Calculated properties

| Compound | Symmetry | Case | Method | Work function φ [eV] |
|---|---|---|---|---|
| orthorhombic TaPd<sub>2</sub> | Immm, orthorhombic | (001)-oriented surface, outermost layer Pd, subsurface Ta | r²SCAN | 4.76 |
| tetragonal La<sub>2</sub>PdGa<sub>10</sub> | I4/mmm, tetragonal | (101)-oriented surface, outermost layer Ga, subsurface Ga, Ga, Ga and La | r²SCAN | 4.16 |
| orthorhombic Ti<sub>3</sub>SiC | Cmcm, orthorhombic | (010)-oriented surface, outermost layer half a layer of Si, subsurface 2 Ti | r²SCAN | 4.73 |
| Ca5InAl2 | I4/mcm | (110) surface, ending in half a plane of Ca over Ca2In2 | r²SCAN | 3.04 |
| cubic CaCr<sub>2</sub>Al<sub>20</sub> | Fd-3m, cubic | (100)-oriented surface, outermost layer Ca (out of CaAl<sub>4</sub>), subsurface 4 Al | r²SCAN | 3.57 |
| tetragonal YbSe<sub>2</sub> | P4/nmm, tetragonal | (001)-oriented surface, outermost layer Se, subsurface Yb | r²SCAN | 5.96 |
| hexagonal Sc<sub>3</sub>Ru<sub>3</sub>As<sub>2</sub>P | P-62m, hexagonal | (0001)-oriented surface, outermost layer Sc<sub>3</sub>P, subsurface Ru<sub>3</sub>As<sub>2</sub> | r²SCAN | 3.86 |
| cubic Ta<sub>4</sub>C<sub>3</sub>N | Pm-3m, cubic | (100)-oriented surface, outermost layer Ta<sub>2</sub>C<sub>2</sub>, subsurface Ta<sub>2</sub>CN | r²SCAN | 3.63 |
| monoclinic Ni<sub>2</sub>Pt | C2/m, monoclinic | (11-2)-oriented surface, outermost layer Ni<sub>2</sub>Pt, subsurface Ni<sub>2</sub>Pt | r²SCAN | 4.96 |
| filled skutterudite EuFe<sub>4</sub>P<sub>12</sub> | - | (100)-oriented surface, outermost layer 4 P, subsurface 4 Fe | r²SCAN | 4.90 |
| MnP-type palladium monogermanide | - | (011)-oriented surface, outermost layer Ge, subsurface Pd | r²SCAN | 4.66 |
| GeTaS3 | Pnma | (001) surface, ending in S (out of TaS2) over Ge, S, TaS (out of TaS2) and TaS2 | r2SCAN+rVV10 | 4.72 |